First-principles data

We ran RPBE-D3//r2SCAN+rVV10 on SiMe3(NHSiMe3) adsorbed on Ge(100)-(2×1), with one OH and one H on each dimer, and every OH on the same side of the row (coverage 0.78 per nm², intact) (remark: not checked against measurements) and found that its Ead (negative values indicate attraction to the surface) is -0.86 eV. When the silicon–oxygen complex (Si_B–O_N) in hexagonal BN (at the measured lattice, charge -1, spin 1/2, about C1 symmetry) is calculated with HSE (remark: this charge is never the stable one), the net unpaired spin on all boron atoms combined is 0.30 electrons, the net unpaired spin on all nitrogen atoms combined is 0.14 electrons, the net unpaired spin on all oxygen atoms combined is 0.08 electrons and the net unpaired spin on all silicon atoms combined is 0.49 electrons.